Calculated properties

## monoclinic ZrO2 (space group P21/c), Pb on Zr's site, charge +1, spin 1/2, about C1 symmetry, nucleus: Zr with 7 O at 2.08 to 2.23 Å, 2.08 Å from the atom with the most spin
DD-PBE0 on HSE06 geometries results
remark: the isotropic part lacks core polarization
⁹¹Zr anisotropic hyperfine coupling constant b (A∥ = a + 2b): -0.62 MHz